Compound	Space group	System	Theory	Remark	⁶³Cu anisotropic hyperfine constant b (A∥ = a + 2b) [MHz]
alpha-Al2O3	R-3c	Ca on Al's site next to interstitial Cu, charge +2, spin 1, about C1 symmetry, nucleus: Cu with 6 O at 1.87 to 1.92 Å and 1 Al at 2.27 Å, part of the defect and with the most spin	PBEsol on HSE06 geometries	transition-metal guests' couplings missed their lab check; the orbital term is left out, and may be large	-8.48
monoclinic HfO2	-	complex of Sr substituting for Hf and the Cu interstitial (Sr_Hf–Cu_i), charge 0, spin 1/2, about C1 symmetry, nucleus: Cu with 4 O at 1.90 to 1.93 Å and 2 Hf at 2.55 Å, part of the defect and with the most spin	r2SCAN on HSE06 geometries	transition-metal guests' couplings missed their lab check; the orbital term is left out, and may be large	-223